DFT results

one-shot HSE06 on r2SCAN+rVV10 orbitals and geometries gives a free-standing (111) slab of polar orthorhombic (Pca21) HfO2 with 2 cation layers (polar axis c, with 4 × (O replaced by 2 F) on each face per 45 Å² cell, faces named by its polarization as cut) (remark: not checked against measurements; the film left that phase as it relaxed, and what it became depends on the search; the phase may yet survive in DFT) an excess energy normalised to surface area, averaged over both sides, taking the crystal and free HF and H2O at 0 K as zero of -0.888 J/m^2, an energy measured from bulk monoclinic (P21/c) and reservoirs of free HF and H2O at 0 K of -550.4 meV per cation and a formation energy of the F-substituted slab from the clean slab and HF with loss of H2O, per O replaced by 2 F (negative if favourable) of -1.484 eV.